Crystal	Symmetry	Case	Method	Remark	Result
La2Ni2Ga3Al	Cmmm	(100) surface, 8.5 Å film	PBE	-	mean distance to the nearest neighbour 2.595 Å; distance between the film's outermost nuclei 6.594 Å; shortest distance between two atoms 2.402 Å
Ti2Sb	I4/mmm	(001) facet, slab thickness = 22.2 Å	PBE	-	mean distance to the nearest neighbour 2.782 Å; distance between the film's outermost nuclei 19.24 Å; shortest distance between two atoms 2.773 Å
AlGaCl6	C2	nanosheet, 1L	PBE+D3(BJ)	-	mean distance to the nearest neighbour 2.341 Å; height between the outermost atoms 2.706 Å; lattice constant a 6.001 Å
SnHfO3	R-3	nanosheet, 2-layer	rev-vdW-DF2	-	mean distance to the nearest neighbour 2.102 Å; height between the outermost atoms 11.31 Å; mean spacing of the layers 6.886 Å
tetragonal molybdenum disilicide	-	(001) facet, slab thickness = 3.9 Å	PBEsol	-	mean distance to the nearest neighbour 2.477 Å; distance between the film's outermost nuclei 2.434 Å; shortest distance between two atoms 2.434 Å
Ge2MoCrTe6	R3	sheet, 2 layers	PBE+D3(BJ)	-	mean distance to the nearest neighbour 2.601 Å; height between the outermost atoms 9.973 Å; mean spacing of the layers 6.513 Å
alpha-aluminum	-	(110) facet, slab thickness = 5.7 Å	PBEsol	-	mean distance to the nearest neighbour 2.798 Å; distance between the film's outermost nuclei 4.180 Å; shortest distance between two atoms 2.798 Å
Si5C3Ge2	C2	(100) surface, 3.8 Å film	PBEsol	-	mean distance to the nearest neighbour 1.967 Å; distance between the film's outermost nuclei 2.828 Å; shortest distance between two atoms 1.812 Å
face-centered cubic copper	-	(111) facet, slab thickness = 16.8 Å	PBE	-	mean distance to the nearest neighbour 2.557 Å; distance between the film's outermost nuclei 14.62 Å; shortest distance between two atoms 2.553 Å
W3Ge2Si4	Fmm2	(010) facet, slab thickness = 6.9 Å	PBE	-	mean distance to the nearest neighbour 2.551 Å; distance between the film's outermost nuclei 5.162 Å; shortest distance between two atoms 2.495 Å
SnSiO4	I-4	(100) facet, slab thickness = 5.3 Å	PBEsol	-	mean distance to the nearest neighbour 1.712 Å; distance between the film's outermost nuclei 2.547 Å
CoFe	-	(110) thin film, ≈8 Å thick, Fe → Ti substitution at the outermost Fe sites	PBEsol	-	mean distance to the nearest neighbour 2.386 Å; height between the outermost atoms 6.392 Å; distance from a replaced site to the nearest atom of the rest of the film 2.455 Å
Cs2GeCl6	Fm-3m	(111) surface, 5.7 Å film	LDA	-	mean distance to the nearest neighbour 2.551 Å; distance between the film's outermost nuclei 2.734 Å; shortest distance between two atoms 2.298 Å
Cd2SeTe	P3m1	(11-20) facet, slab thickness = 6.8 Å	PBE	-	mean distance to the nearest neighbour 2.684 Å; distance between the film's outermost nuclei 5.081 Å; shortest distance between two atoms 2.609 Å
PtNi3Al4	Cmmm	(100) facet, slab thickness = 11.6 Å	PBEsol	-	mean distance to the nearest neighbour 2.468 Å; distance between the film's outermost nuclei 11.39 Å; shortest distance between two atoms 2.422 Å
NiSi2	P-3m1	(11-20) surface, 4.3 Å film	PBEsol	-	mean distance to the nearest neighbour 2.265 Å; distance between the film's outermost nuclei 2.653 Å; shortest distance between two atoms 2.245 Å
ZrSn2S6	C2/m	sheet, 2 layers	r²SCAN+D3(BJ)	-	mean distance to the nearest neighbour 2.560 Å; height between the outermost atoms 8.921 Å; mean spacing of the layers 5.974 Å
MnVP2	Pmn21	(010) surface, 5.3 Å film	PBEsol	doubtful	mean distance to the nearest neighbour 2.310 Å; distance between the film's outermost nuclei 4.355 Å; shortest distance between two atoms 2.303 Å
TiGeSi	Fdd2	(010) facet, slab thickness = 8.6 Å	LDA	-	mean distance to the nearest neighbour 2.535 Å; distance between the film's outermost nuclei 6.654 Å; shortest distance between two atoms 2.518 Å
CoPtNi	I4mm	(110) facet, slab thickness = 5.6 Å	PBEsol	-	mean distance to the nearest neighbour 2.435 Å; distance between the film's outermost nuclei 3.789 Å; shortest distance between two atoms 2.350 Å
PNbS4	I-4	(100) surface, 8.4 Å film	PBEsol	doubtful: the cells may differ in a second way, such as a distortion that only some of them made, so their differences needn't come from the stated change	mean distance to the nearest neighbour 2.149 Å; distance between the film's outermost nuclei 7.674 Å; shortest distance between two atoms 1.923 Å
α-MoCl3	C2/m	sheet, 1 layer	rev-vdW-DF2	-	mean distance to the nearest neighbour 2.403 Å; height between the outermost atoms 3.434 Å; lattice constant a 6.086 Å; lattice constant b 9.608 Å
B20 PdAl	-	(001) facet, slab thickness = 9.8 Å	PBE	-	mean distance to the nearest neighbour 2.566 Å; distance between the film's outermost nuclei 8.040 Å; shortest distance between two atoms 2.551 Å
W2SiGe3	Amm2	(010) facet, slab thickness = 4.7 Å	PBE	-	mean distance to the nearest neighbour 2.605 Å; distance between the film's outermost nuclei 3.528 Å; shortest distance between two atoms 2.456 Å
Sn3Ge3H2	-	nanosheet, outermost H replaced by F	PBEsol	-	mean distance to the nearest neighbour 2.206 Å; height between the outermost atoms 12.96 Å; distance from a replaced site to the nearest atom of the rest of the film 1.780 Å
IrCoSi2	P21	(100) facet, slab thickness = 4.6 Å	PBEsol	-	mean distance to the nearest neighbour 2.326 Å; distance between the film's outermost nuclei 2.945 Å; shortest distance between two atoms 2.283 Å
WMoSe3Te	Pmn21	nanosheet, 1L	PBE+D3(BJ)	-	mean distance to the nearest neighbour 2.562 Å; height between the outermost atoms 3.570 Å; lattice constant a 3.333 Å; lattice constant b 5.768 Å
FeCoB2	Pmn21	(100) facet, slab thickness = 6.0 Å	PBE	-	mean distance to the nearest neighbour 1.927 Å; distance between the film's outermost nuclei 4.404 Å; shortest distance between two atoms 1.773 Å
NbSiC2	-	(11-20) film, about 8 Å thick, with Ta for the outermost Nb	PBEsol	-	mean distance to the nearest neighbour 1.900 Å; height between the outermost atoms 6.520 Å; distance from a replaced site to the nearest atom of the rest of the film 1.993 Å
In2AlP3	P3m1	(11-20) facet, slab thickness = 8.1 Å	PBEsol	-	mean distance to the nearest neighbour 2.430 Å; distance between the film's outermost nuclei 6.788 Å; shortest distance between two atoms 2.328 Å
maslovite (PtBiTe)	-	(001) facet, slab thickness = 10.2 Å	PBE	-	mean distance to the nearest neighbour 2.734 Å; distance between the film's outermost nuclei 8.444 Å; shortest distance between two atoms 2.688 Å
iron palladium (FePd)	R-3m	(10-10) facet, slab thickness = 3.9 Å	PBE	-	mean distance to the nearest neighbour 2.499 Å; distance between the film's outermost nuclei 2.910 Å; shortest distance between two atoms 2.338 Å